DFT results

## tetragonal NiCuZn5 in P4/mmm, #123
r2SCAN results
ε″ (interband, 3 eV): 13
ε″ (interband, 5 eV): 5.2